Simulation summary

compound  symmetry  system  functional  remark  result
Ag2 Al2 Ga4 Mg3  P-3m1  -  r²SCAN+rVV10  -  density of states within about 0.4 eV of the Fermi energy 0.263 states/eV per atom
MnPd2Ga  I4/mmm  (100) surface, 5.9 Å film  DFT-r2SCAN  -  theoretical E_g 0.0 eV
ordered In0.8Al0.2P  I-4m2  (100) surface plane, d_slab = 6.1 Å  HSEsol  -  E_vac − E_VBM 5.7 eV
Al1 Hf2  I4/mcm  (100) surface plane, d_slab = 16.9 Å  DFT-r2SCAN  -  average distance from each atom to its closest neighbor 2.762 Å; film thickness (nucleus to nucleus) 14.98 Å; minimum nearest-neighbour distance 2.621 Å
BaCaPt2Ga2  P-3m1  (11-20) surface, 4.4 Å film  r²SCAN+D3(BJ)  -  workfunction 3.1 eV
Cs2PtF4Cl2  I4/mmm  (100) surface, 3.5 Å film  DFT-PBEsol  -  E_vac − E_CBM 4.2 eV
IrO2  Pa-3  Br substituting for O, 1 in 16  SevenNet-0 (machine-learned potential)  -  substitution energy E_sub 3.8 eV
Al7 Y3 Zn2  R-3m  neutral Al-on-Zn antisite (Al_{Zn}), 48 atoms/cell  DFT-HSE06  doubtful  density of states within about 0.4 eV of the Fermi energy 0.284 states/eV per atom
BaSrIrAl  Cm  -  SG4  -  V/N 34 Å³/atom
CdGeO3 perovskite  Pnma  Bi atom occupying a Ge lattice site (Bi_{Ge}), 1 of 8 replaced  DFT-PBEsol  -  net μ_spin per cell 0.922 μB; max. atomic spin moment m_s 0.124 μB
P3 Sc4 Te1  P6_3/mmc  -  DFT-HSE06  -  c33 161.2 GPa; c44 76.81 GPa; ν (Hill average) 0.222
Hf1 Te5  Cmcm  Sc atom occupying a Hf lattice site (Sc_{Hf}), 1 of 6 replaced  DFT-r2SCAN  -  theoretical HOMO-LUMO gap 0.000 eV
Au2 Ba1 S4 Sn1  I222  (010) surface plane, d_slab = 7.7 Å  DFT-PBEsol  -  surface energy per unit area 0.1 J m-2
Be1 S5 Zn4  I-4m2  (100) surface plane, d_slab = 5.6 Å  sX-LDA  -  theoretical E_g (direct) 3.270 eV
Ir1 P1 Te1  Pca2_1  (010) surface plane, d_slab = 18.2 Å  HISS  -  E_vac − E_CBM 4.0 eV
Ba3MoO6  R-3  -  DFT-HSE06  -  theoretical E_g 3.7 eV
Hf1 S2 Se2 V1  Pm  -  HSE06+D3(BJ)  doubtful: it includes the strain energy of another functional's geometry  ΔE_f -1.3 eV/atom
Ir1 Mn4 Pt3 Sn4  P-43m  -  DFT-PBEsol  -  magnetization M 1.2 Bohr magnetons per atom
cubic Rb3Bi  Fm-3m  (110) surface, 15.8 Å film  HISS+SOC  -  workfunction 2.5 eV
Al2 C3 Ta2 Ti3  R3m  Zn atom occupying an Al lattice site (Zn_{Al}) (next to 6 Al, 3 Ta and 3 Ti), 1 of 8 replaced  r²SCAN+SOC  doubtful: it includes the strain energy of another functional's geometry  substitution energy E_sub 0.7 eV
Au3 Bi2 Sn2  C2/m  (110) surface plane, d_slab = 8.1 Å  DFT-PBEsol  doubtful  density of states within about 0.2 eV of the Fermi energy 0.395 states/eV per atom
N6 Ta1 Ti2 Zr3  C2/m  (010) surface plane, d_slab = 9.4 Å  HISS  -  workfunction 2.4 eV
Ba2TeH2  I4/mmm  (101) surface, 12.4 Å film  HISS+SOC  -  E_vac − E_VBM 3.0 eV
Ni1 Ti2 W1  P4/mmm  (110) surface plane, d_slab = 6.6 Å  DFT-r2SCAN  -  workfunction 4.5 eV